## Au3HfTe4 (P-43m)
r2SCAN+rVV10 results
Au–Te nearest-neighbor distance: 2.73 Å
Hf–Te nearest-neighbor distance: 2.84 Å

## Ti2WO6 (No. 12)
r2SCAN+U results
electron effective mass m*: 1.30 m_0

## Rb3Y3PuTe8 (No. 166)
r2SCAN+rVV10 results
per-atom electron population of the occupied Te(5s) states: 1.7
tellurium 5s band centre (filled states only, valence band top at zero): -9.94 eV
per-atom electron population of the occupied Te(5p) states: 4.7
tellurium 5p band centre (filled states only, valence band top at zero): -1.53 eV

## CeTe4Br6 (No. 12)
r2SCAN+rVV10 results
n-type DOS effective mass: 13 m_0
effective density of states in the conduction band at 300 K: 1.2e+21 per cm³
energy separation between the two lowest conduction bands: 0.00 eV
hole mass: 1.4 m_0
hole density-of-states effective mass: 2.3 m_0
valence-band effective DOS at 300 K: 8.6e+19 per cm³

## Cs4HF3 (No. 221)
r2SCAN+rVV10 results
per-atom electron population of the occupied Cs(5p) states: 5.9
cesium 5p band centre (filled states only, valence band top at zero): -8.57 eV
per-atom electron population of the occupied H(1s) states: 1.6
hydrogen 1s band centre (filled states only, valence band top at zero): -0.94 eV
per-atom electron population of the occupied F(2p) states: 5.8
fluorine 2p band centre (filled states only, valence band top at zero): -3.67 eV

## C3H6Cl4CuN2O (P21/c)
HSE06 results
magnitude of the largest Cu magnetic moment within atomic spheres: 0.70 μ_B

## C5H2Cl2N4 (P212121)
r2SCAN+rVV10 results
calculated lowest direct bandgap: 3.55 eV

## C14H18N4O4S2 (No. 2)
r2SCAN+rVV10 results
single-crystal elastic constant C45: -2.0 GPa
single-crystal elastic constant C46: -2.2 GPa
single-crystal elastic constant C56: -0.8 GPa

## Cs2KYBr6 (P21/c)
r2SCAN+rVV10 results
bromine 4p band centre (filled states only, valence band top at zero): -0.82 eV

## KAgClF (No. 186)
HSE06 results
calculated E_gap: 3.5 eV

## ScTiZn2 (No. 123)
r2SCAN results
Ti–Zn nearest-neighbor distance: 2.74 Å
Sc–Zn nearest-neighbor distance: 2.87 Å

## Cs2LaPuS4 (No. 10)
r2SCAN+rVV10 results
on-site magnetic moment m_Pu: 4.75 μ_B

## LiYPd2Ge2 (No. 164)
r2SCAN results
mean atomic volume: 17 Å³ per atom

## PmSmO2Cl2 (P4mm)
r2SCAN results
avg. Bader charge (Pm): 2.17 e
avg. Bader charge (Sm): 2.17 e
avg. Bader charge (O): -1.38 e
avg. Bader charge (Cl): -0.80 e

## BaNi2F8 (C2)
HSE06 results
calculated E_gap: 2.9 eV

## Sc5TaRh6 (Cmmm)
r2SCAN results
single-crystal elastic constant C44: 59.4 GPa
single-crystal elastic constant C55: 59.6 GPa
single-crystal elastic constant C66: 11.8 GPa